With PET-OMAD-S (machine-learned potential), we obtain for intermetallic Mg3Hf5Zr (Cm) a polycrystalline shear wave velocity of 1.890 km/s and a θ_D from the mean sound velocity of 223.9 K. With PBEsol, we obtain for Co2P2SeS (P2_1) a polycrystalline shear wave velocity of 4.609 km/s and a θ_D from the mean sound velocity of 637.8 K. With PBEsol, we obtain for NaAgTe (sodium silver telluride) (Cmme) a polycrystalline shear wave velocity of 1.221 km/s and a θ_D from the mean sound velocity of 130.6 K. With PBEsol, we obtain for ZrTiPbO2 (zirconium titanium lead oxide) (Cmcm) (remark: doubtful) a polycrystalline shear wave velocity of 2.325 km/s and a θ_D from the mean sound velocity of 311.6 K. Calculations on Na2CdSiS3Te (Cm) with PBEsol yield a polycrystalline shear wave velocity of 1.841 km/s and a θ_D from the mean sound velocity of 211.2 K. Calculations on intermetallic YHfRuIr (I4/mmm) with MACE-MPA-0 (machine-learned potential) yield a polycrystalline shear wave velocity of 2.265 km/s and a θ_D from the mean sound velocity of 285.1 K. Calculations on ScIn2N3 (Immm) with PBEsol yield a polycrystalline shear wave velocity of 3.816 km/s and a θ_D from the mean sound velocity of 549.7 K. With PBEsol, we obtain for Al2Si2S3O3 (P1) a polycrystalline shear wave velocity of 4.316 km/s and a θ_D from the mean sound velocity of 588.9 K. With PBEsol, we obtain for Li2SiSeS2 (Cc) a polycrystalline shear wave velocity of 2.421 km/s and a θ_D from the mean sound velocity of 295.6 K. Calculations on Rb2PbAs2 (rubidium lead arsenide) (Ibam) with PBEsol yield a polycrystalline shear wave velocity of 1.105 km/s and a θ_D from the mean sound velocity of 110.7 K. With PBEsol, we obtain for Cd5ZnS4Se2 (Pmm2) a polycrystalline shear wave velocity of 1.910 km/s and a θ_D from the mean sound velocity of 219.6 K. With PBEsol, we obtain for Pb2Si3Ge3 (Cm) a polycrystalline shear wave velocity of 2.305 km/s and a θ_D from the mean sound velocity of 259.6 K. Calculations on In3AlGa2P6 (indium aluminum gallium phosphide) (C2/m) with r2SCAN yield a polycrystalline shear wave velocity of 2.648 km/s and a θ_D from the mean sound velocity of 333.3 K. Calculations on intermetallic Ba2CuAu (P6_3/mmc) with HSE06 yield a polycrystalline shear wave velocity of 1.186 km/s and a θ_D from the mean sound velocity of 116.2 K. Calculations on Mg2Pb2SeSTe2 (Pm) with PBEsol yield a polycrystalline shear wave velocity of 1.906 km/s and a θ_D from the mean sound velocity of 212.9 K. Calculations on Zn3HgSSeTe2 (Cm) with PET-OMAD-S (machine-learned potential) yield a polycrystalline shear wave velocity of 1.866 km/s and a θ_D from the mean sound velocity of 210.9 K. Calculations on NbTl2FrSe3S (Cm) with PET-MAD-S 1.6 (machine-learned potential) yield a polycrystalline shear wave velocity of 0.999 km/s and a θ_D from the mean sound velocity of 102.8 K. With MACE-MPA-0 (machine-learned potential), we obtain for Fe4Co2Al3Si3 (Imm2) a polycrystalline shear wave velocity of 4.550 km/s and a θ_D from the mean sound velocity of 682.5 K. With HISS, we obtain for intermetallic TiTaGaAl (Pmmm) a polycrystalline shear wave velocity of 3.271 km/s and a θ_D from the mean sound velocity of 430.5 K. With PBEsol, we obtain for Sr2AuBiO6 (strontium gold bismuth oxide) (C2/m) a polycrystalline shear wave velocity of 2.052 km/s and a θ_D from the mean sound velocity of 278.9 K. With PBEsol, we obtain for Zn2Mg2Se3Te (Cm) a polycrystalline shear wave velocity of 2.020 km/s and a θ_D from the mean sound velocity of 228.8 K. With PBEsol, we obtain for YSc2GaN4 (yttrium scandium gallium nitride) (Cmmm) a polycrystalline shear wave velocity of 4.551 km/s and a θ_D from the mean sound velocity of 666.2 K. With PBEsol, we obtain for HgAu2SiS3Se (Cm) (remark: doubtful: it relaxed to a cell whose proportions differ from the given one's by over 8%) a polycrystalline shear wave velocity of 1.116 km/s and a θ_D from the mean sound velocity of 133.4 K. With PBEsol, we obtain for BeZnPbTe3 (beryllium zinc lead telluride) (Cc) a polycrystalline shear wave velocity of 1.375 km/s and a θ_D from the mean sound velocity of 149.6 K. With r2SCAN, we obtain for Y3ScP4 (yttrium scandium phosphide) (Pm-3m) a polycrystalline shear wave velocity of 3.975 km/s and a θ_D from the mean sound velocity of 467.0 K. Calculations on SrMgO4 (strontium magnesium oxide) (C2) with PBEsol yield a polycrystalline shear wave velocity of 3.094 km/s and a θ_D from the mean sound velocity of 450.0 K. Calculations on La3ScS4 (lanthanum scandium sulfide) (Pm-3m) with SevenNet-0 (machine-learned potential) yield a polycrystalline shear wave velocity of 2.417 km/s and a θ_D from the mean sound velocity of 281.1 K. With PET-OMAD-S (machine-learned potential), we obtain for HfIn3N4 (hafnium indium nitride) (Pm-3m) a polycrystalline shear wave velocity of 3.117 km/s and a θ_D from the mean sound velocity of 445.8 K. With HSE06, we obtain for TaNb2N (tantalum niobium nitride) (C2/m) a polycrystalline shear wave velocity of 3.063 km/s and a θ_D from the mean sound velocity of 416.8 K. With PET-OMat-S (machine-learned potential), we obtain for intermetallic La4NiIr3 (Pm) a polycrystalline shear wave velocity of 1.357 km/s and a θ_D from the mean sound velocity of 146.4 K. Calculations on In2Sn2IBr5 (Cm) with PBEsol yield a polycrystalline shear wave velocity of 1.075 km/s and a θ_D from the mean sound velocity of 109.3 K. Calculations on intermetallic Cd3Pd3Zn2 (Immm) with PBEsol yield a polycrystalline shear wave velocity of 2.040 km/s and a θ_D from the mean sound velocity of 271.6 K.